Computed values

cubic diamond (carbon), Se_C
functional: r2SCAN
nearest-neighbor Se-C distance (charge state +2): 1.76 Å
magnitude of the Se displacement from its lattice site for defect charge +2: 0.01 Å
nearest-neighbor Se-C distance (charge state +1): 1.77 Å
magnitude of the Se displacement from its lattice site for defect charge +1: 0.12 Å
nearest-neighbor Se-C distance (charge state 0): 1.79 Å
magnitude of the Se displacement from its lattice site for defect charge 0: 0.20 Å